intermetallic FeNi₅ (space group P4/mmm), (001) in-plane biaxial strain of +1% | EV93 | computed band gap 0.00 eV
Cd6BeS3Te4 (space group R3m) | DFT (r2SCAN) | computed Eg^dir 0.529 eV
intermetallic Ta₃Nb₄Fe (space group P4/mmm), ferromagnetic (110) sheets with alternating magnetization | DFT-PBEsol | net spin moment 0.00 μB per atom
2H-BaNiO₃, (0001)-plane biaxial strain: +2%, cell clamped out of plane | hybrid DFT (HSE06) (remark: doubtful) | average electron effective mass 1.45 m₀
cesium rhodium sulfide (CsRhS₂) (space group R3m) | DFT-PBEsol (remark: without LO-TO splitting) | maximum zone-center phonon frequency (no LO-TO splitting) 322 1/cm
intermetallic Cu₅Au₅Sn₂ (space group P2), at p = 10 GPa | r²SCAN+SOC | density of states N(E) averaged over approximately EF ± 0.4 eV 0.268 states/eV per atom
rubidium potassium zinc phosphide (Rb₂K₂ZnP₂) (space group R-3m), under uniaxial strain of +3.6% in the [1-100] direction | hybrid DFT (HSE06) | computed band gap 1.40 eV
In₅C₃N (space group P6₃mc), (10-10) in-plane biaxial strain of -0.75% | PET-OMAD-S (machine-learned potential) | atomic volume 16.5 Å³/atom